Computed values

| compound | system | functional | remark | result |
|---|---|---|---|---|
| OH-covered Cu₂O(100) (5.6 bridging OH per nm²), a model for native Cu oxide | bis(ethylcyclopentadienyl)ruthenium adsorbed on a full inhibitor layer of butanethiol (bound by BuSH + OH* → C4H9S* + H2O; 5.6 per nm²), less one molecule per cell,, 1.43 nm² cell | r²SCAN+rVV10 | - | interatomic distance of the closest molecule–inhibitor hydrogen–hydrogen pair 2.22 Å; height of the precursor Ru atom above the topmost heavy atom of the undisturbed layer 1.4 Å; Q_Bader(adsorbate) 0.01 e |
| CHCHO* fragmentation step giving HCO* + CH* on an Ru(0001) slab | - | optB88-vdW//rev-vdW-DF2 | not checked against measurements | reaction energy for separately adsorbed reactants and products -0.13 eV |